Computed values

DD-RSH-CAM gives W_i in α-AlF3 [R-3c, no. 167] (remark: this charge state isn't settled) a distance from the W atom to its nearest neighbour, F (charge +5) of 1.90 Å, a distance from the W atom to its nearest neighbour, F (charge +4) of 1.97 Å, a distance from the W atom to its nearest neighbour, F (charge +3) of 2.03 Å, a distance from the W atom to its nearest neighbour, F (charge +2) of 2.02 Å, a distance from the W atom to its nearest neighbour, F (charge +1) of 2.07 Å and a distance from the W atom to its nearest neighbour, F (charge 0) of 2.01 Å.
DD-RSH-CAM predicts that W_Ca in fluorite CaF2 has a distance from the W atom to its nearest neighbour, F (charge +4) of 1.87 Å, a displacement of the W atom from the lattice site (charge +4) of 0.01 Å, a distance from the W atom to its nearest neighbour, F (charge +3) of 1.96 Å, a displacement of the W atom from the lattice site (charge +3) of 0.02 Å, a distance from the W atom to its nearest neighbour, F (charge +2) of 2.07 Å and a displacement of the W atom from the lattice site (charge +2) of 0.00 Å.